Simulation summary

formula; symmetry; system; method; remark; result
rhombohedral Ni₃PtCa₂; R-3m; -; HSE; -; "near-Fermi-level density of states (DOS, window half-width ≈ 0.2 eV) 0.466 states/eV per atom; polycrystalline shear modulus in the Voigt-Reuss-Hill approximation 47.26 GPa; aggregate Young's modulus Y (VRH) 123.4 GPa; elastic stiffness constant C11 166.1 GPa; elastic stiffness constant C12 68.54 GPa; elastic stiffness constant C13 75.03 GPa"
rhombohedral TlAgO₂; R-3m; -; r²SCAN; -; compression modulus 105 GPa
monoclinic CuAg₂S₂; P2₁/c; -; PET-OMAD-S (machine-learned potential); without LO-TO splitting; maximum zone-center phonon frequency (no LO-TO splitting) 310 cm^-1
tetragonal Mn₂LaSr₂O₇; I4mm; spins ferromagnetic; HSE; -; calculated VBM–CBM gap 0.0 eV
monoclinic ZrAl₂ZnN₄; Pm; -; rev-vdW-DF2; doubtful: it includes the strain energy of another functional's geometry; formation energy -1.2 eV per atom
orthorhombic MgCu₂Cl₄; Aem2; at 2 GPa; GGA-PBEsol; -; "longest Mg bond length in the first coordination shell 2.349 Å; ΔV/V -7.122 %"
TaFeGa5; P4/mmm; -0.75% biaxial strain in the (001) plane; optPBE-vdW; doubtful: the k-mesh, or the interpolation on it, may be too coarse; near-Fermi-level density of states (DOS, window half-width ≈ 0.2 eV) 0.489 states/eV per atom
orthorhombic Lu₄CSe₃; Cmmm; -; SevenNet-0 (machine-learned potential); -; "polycrystalline shear modulus in the Voigt-Reuss-Hill approximation 45.58 GPa; aggregate Young's modulus Y (VRH) 116.2 GPa; polycrystalline Poisson's ratio ν (Hill average) 0.274; longitudinal sound speed in the polycrystalline material 3.925 km/s; shear sound speed (polycrystalline) 2.188 km/s; θD from elastic constants 264.2 K"
rhombohedral Re₂SSeTe₂; R3m; -; r²SCAN; doubtful: it includes the strain energy of another functional's geometry; formation energy 0.0 eV per atom
orthorhombic RuW₅Ti₆; Immm; -; r²SCAN; -; atomic volume 16 A^3/atom
monoclinic Ga₂MgSrBaSb₄; Cm; -; r²SCAN; -; calculated VBM–CBM gap 0.0 eV
Co7Ag; Fmm2; -; GGA-PBEsol; -; "lattice constant a 5.014 Å; b 8.120 Å; c-axis length 8.744 Å; mass density 9.709 g/cm^3; mean nearest-neighbour (NN) spacing 2.445 Å; shortest Ag nearest-neighbour distance 2.502 Å"